Simulation summary

gaseous ZrCl2(NH2)2, name: diamidodichlorozirconium
functional: binary-encounter-Bethe (BEB) theory on G0W0 levels//ωB97X-D3(BJ)
remark: not checked against measurements
electron-impact total ionization cross section (TICS) at 100 eV: 16.6 Å²
electron-impact total ionization cross section (TICS) at 200 eV: 13.0 Å²
electron-impact total ionization cross section (TICS) at 500 eV: 7.56 Å²
electron-impact total ionization cross section (TICS) at 1000 eV: 4.56 Å²

gaseous GaCl3(NHMe2), name: trichloro(dimethylamine)gallium
functional: binary-encounter-Bethe (BEB) theory on G0W0 levels//ωB97X-D3(BJ)
remark: not checked against measurements
electron-impact total ionization cross section (TICS) at 100 eV: 20.3 Å²
electron-impact total ionization cross section (TICS) at 200 eV: 16.2 Å²
electron-impact total ionization cross section (TICS) at 500 eV: 9.71 Å²
electron-impact total ionization cross section (TICS) at 1000 eV: 5.97 Å²

gaseous Ge(OH)(hfac), name: (hexafluoroacetylacetonato)(hydroxo)germanium
functional: binary-encounter-Bethe (BEB) theory on G0W0 levels//ωB97X-D3(BJ)
remark: not checked against measurements
electron-impact total ionization cross section (TICS) at 100 eV: 22.9 Å²
electron-impact total ionization cross section (TICS) at 200 eV: 20.2 Å²
electron-impact total ionization cross section (TICS) at 500 eV: 12.9 Å²
electron-impact total ionization cross section (TICS) at 1000 eV: 8.13 Å²

gaseous MgBr2, name: magnesium dibromide
functional: binary-encounter-Bethe (BEB) theory on G0W0 levels//ωB97X-D3(BJ)
remark: not checked against measurements
electron-impact total ionization cross section (TICS) at 100 eV: 10.3 Å²
electron-impact total ionization cross section (TICS) at 200 eV: 7.49 Å²
electron-impact total ionization cross section (TICS) at 500 eV: 4.11 Å²
electron-impact total ionization cross section (TICS) at 1000 eV: 2.42 Å²